TaTi2O6(11-20) (P-31m), 9.9-Å-thick slab by HSE06 -> highest spin magnetic moment among all atomic sites 0.693 μB
orthorhombic perovskite ScVO3(001), 5.0-Å-thick slab by HSE06 (remark: doubtful: the result may have an error that comes from the set-up or the analysis) -> highest spin magnetic moment among all atomic sites 1.532 μB
MnBiAsO5 (P-1) by SCAN+rVV10 -> highest spin magnetic moment among all atomic sites 4.526 μB
BaVS3(010) (Cmc2_1), 5.7-Å-thick slab by r²SCAN (remark: doubtful: this method may have relaxed the cell to another structure than the given one) -> highest spin magnetic moment among all atomic sites 0.988 μB
Al2MnWO8 (Cmmm) by TASK -> highest spin magnetic moment among all atomic sites 3.045 μB
Mg2MnGaN4(010) (Pmn2_1), 11.4-Å-thick slab by HSE06 -> highest spin magnetic moment among all atomic sites 1.868 μB
MoI3 (Pmmn), Te_{I} center (site 2 of 4), 1/24 substitution by RS-DDH (remark: doubtful: the cell may not be fully relaxed) -> highest spin magnetic moment among all atomic sites 2.295 μB
SnIrPtO6 (Cm) by HSE06+D3(BJ) (remark: doubtful: a missing or small moment may come from starting with too little spin, or none) -> highest spin magnetic moment among all atomic sites 0.000 μB
ordered Rb0.5K1.5AgSb (Pm), neutral v_{K} center (site 3 of 3), simulation box of 32 atoms by r2SCAN+D3(BJ) -> highest spin magnetic moment among all atomic sites 0.115 μB
La2NiPtO6 (P2_1/c) by PBEsol -> highest spin magnetic moment among all atomic sites 1.431 μB
TiV2MoO10 (P4), neutral V vacancy, 28-atom cell by PBEsol (remark: doubtful: differences from other cells or methods may come from unequal k-meshes, smearings or other settings) -> highest spin magnetic moment among all atomic sites 0.371 μB
Gd5Se2O10Br3 (C2/m) by r²SCAN -> highest spin magnetic moment among all atomic sites 6.928 μB
RbCrSe2 (R3m) by BLYP -> highest spin magnetic moment among all atomic sites 3.221 μB
MoTlOI4 (P1) by PBEsol+SOC (remark: not the ground state; doubtful: the moment doesn't fit the electron count, so bands are partly filled on this k-mesh) -> highest spin magnetic moment among all atomic sites 0.663 μB, maximum magnitude of the site-projected orbital moment 0.053 μB
SrNiF4 (Cmc21) by r2SCAN+rVV10 (remark: not the ground state) -> highest spin magnetic moment among all atomic sites 1.762 μB
FePd2Ni5 (Pbam), neutral Fe_{Ni} center (site 3 of 3), simulation box of 32 atoms by HSE06 -> highest spin magnetic moment among all atomic sites 3.558 μB
K3Mn2O8 (R-3m), neutral v_{O} center (2-fold site), simulation box of 26 atoms by r²SCAN (remark: doubtful) -> highest spin magnetic moment among all atomic sites 1.852 μB
AlOCl, neutral Al vacancy in a sheet, 24-atom cell by PBEsol -> highest spin magnetic moment among all atomic sites 0.891 μB
CsHSe (R3m), neutral H_{i} center, simulation box of 36 atoms by r²SCAN (remark: doubtful: two programs disagree under PBEsol) -> highest spin magnetic moment among all atomic sites 0.586 μB
CsScMnBr6 (P312) by LDA -> highest spin magnetic moment among all atomic sites 4.770 μB
Ga14Se7BiTe13 (P1) by HSE06 (remark: doubtful) -> highest spin magnetic moment among all atomic sites 0.000 μB
VMoF6 (R-3), (10-10) surface, 7.4 Å film by HSE06 -> highest spin magnetic moment among all atomic sites 1.992 μB
Cs2IrOCl5(001) (Cmcm), 8.6-Å-thick slab by HSE06 -> highest spin magnetic moment among all atomic sites 0.842 μB
KNiRhCl6 (P312) by mBEEF -> highest spin magnetic moment among all atomic sites 1.591 μB
TiAl2Cl8 (C2/c) by HLE16 -> highest spin magnetic moment among all atomic sites 1.839 μB
MgMnF4(001) (C2/c), 3.6-Å-thick slab by vdW-DF2 -> highest spin magnetic moment among all atomic sites 4.541 μB
FrRuF6 (R-3m) by HSE06 -> highest spin magnetic moment among all atomic sites 1.899 μB
Ta2VO6(11-20) (P-31m), 7.7-Å-thick slab by LDA+U -> highest spin magnetic moment among all atomic sites 2.267 μB
EuPO4 (P21/c) by HSE06 -> highest spin magnetic moment among all atomic sites 5.973 μB
Co6BSn2 (Fm-3m) by r²SCAN -> highest spin magnetic moment among all atomic sites 0.720 μB
Rb2OsCl4Br2 (I4/mmm) by HSE06 -> highest spin magnetic moment among all atomic sites 1.573 μB
V2OF4 (P-1) by PBEsol (remark: doubtful: it relaxed to a cell whose proportions differ from the given one's by over 8%) -> highest spin magnetic moment among all atomic sites 1.530 μB